First-principles data

With mBJ, we obtain for rhombohedral In₂GaAlO₆ (space group R3) a hole effective mass (harmonic mean over directions) of 2.148 mₑ.

Calculations on tetragonal Sc₂Au₂SnGe (space group P-4m2) with PBEsol (remark: doubtful: the gap is so narrow that the bands may be inverted) yield a hole effective mass (harmonic mean over directions) of 0.289 mₑ.

With rev-vdW-DF2, we obtain for a sheet of SnGeSe2 (space group Pmc21) (2 layers) a hole effective mass (harmonic mean over directions) of 0.254 mₑ.

Calculations on orthorhombic Cs₂PbSnI₃Cl₃ (space group Pmmm) with PBE yield a hole effective mass (harmonic mean over directions) of 0.128 mₑ.

Calculations on rhombohedral InSc₃O₆ (space group R3) with PBEsol yield a hole effective mass (harmonic mean over directions) of 2.171 mₑ, a GH of 76.95 GPa, an E_Hill of 202.2 GPa, a stiffness matrix element C11 of 309.4 GPa, a stiffness matrix element C12 of 157.9 GPa and a stiffness matrix element C13 of 119.0 GPa.

Calculations on orthorhombic ordered Sn₀.₅Ge₀.₅F₂ (space group C222₁) with PBEsol yield a hole effective mass (harmonic mean over directions) of 1.742 mₑ and a SnF₂–GeF₂ mixing energy (P41212 endmembers as reference) of -1.109 meV/atom.

Calculations on monoclinic Ba₄Zn₃CdO₄Se₄ (space group Pm) with PW91 (remark: doubtful) yield a hole effective mass (harmonic mean over directions) of 0.679 mₑ.

With LDA, we obtain for a 2D form of hexagonal BN (space group P-6m2) (N = 5 layers) a hole effective mass (harmonic mean over directions) of 1.862 mₑ.

Calculations on rhombohedral HfZrN₂I₂ (space group R3m) with PBE+D3(BJ) yield a hole effective mass (harmonic mean over directions) of 0.625 mₑ, a GH of 27.29 GPa, an E_Hill of 69.98 GPa, a stiffness matrix element C11 of 168.4 GPa and a stiffness matrix element C12 of 64.84 GPa.

Calculations on tetragonal CaZrO₃ (space group I4/mcm) with r²SCAN (remark: doubtful) yield a hole effective mass (harmonic mean over directions) of 0.855 mₑ.

Calculations on monoclinic ZrSn₂PtSe₈ (space group P2/m) with r2SCAN+D3(BJ) yield a hole effective mass (harmonic mean over directions) of 0.496 mₑ.

With LDA, we obtain for MgCdGa4O8 (space group F-43m) (remark: doubtful) a hole effective mass (harmonic mean over directions) of 2.808 mₑ.

Calculations on monoclinic Mg₂SnSiN₄ (space group Pc) with PBEsol (remark: doubtful) yield a hole effective mass (harmonic mean over directions) of 1.308 mₑ.

With PBEsol, we obtain for monoclinic GeSi₂N₄ (space group P2₁/m) a hole effective mass (harmonic mean over directions) of 1.110 mₑ.

Calculations on monoclinic AlInB₄N₆ (space group Cm) with PBEsol yield a hole effective mass (harmonic mean over directions) of 1.181 mₑ.

With rev-vdW-DF2, we obtain for Sn2Ge2TeSe3 (space group Pm) a hole effective mass (harmonic mean over directions) of 0.317 mₑ and a SnGeSe₂–SnGeTe₂ mixing energy (Pmn21 endmembers as reference) of -0.228 meV/atom.